Task: estimate the rev-vdW-DF2 result for PtCl(CO)2 dissociation into PtCl(CO) and CO on the Si-terminated (011) surface of PtSi (lattice axes b < a < c) (remark: the barrier may be too low, as DFT didn't follow the whole path).
Answer: Pt-C bond length in the transition state (breaking bond) 2.97 Å, ν_imag of the transition state (magnitude, slab frozen) 93 1/cm, net Bader charge of the adsorbate at the transition state -1.82 e and zero-point energy contribution to the forward activation barrier -0.03 eV

Task: estimate the rev-vdW-DF2 result for surface decomposition of Pt(CH2)* to Pt* + CH2* over Pt(111).
Answer: Pt-C bond length in the transition state (breaking bond) 2.38 Å, ν_imag of the transition state (magnitude, slab frozen) 272 1/cm, net Bader charge of the adsorbate at the transition state -0.06 e and zero-point energy contribution to the forward activation barrier -0.03 eV